First-principles data

Crystal, Space group, Case, Functional, Density of states within about 0.4 eV of the Fermi level [states/eV per atom]
monoclinic Sr4Pt2Cu6PbAs7, Cm, dopants far apart, BEEF-vdW, 0.374
tetragonal TiAg3Zn12, P4/mmm, "Zn-site Al (site 2 of 5), x_Al = 4.17%", LDA, 0.320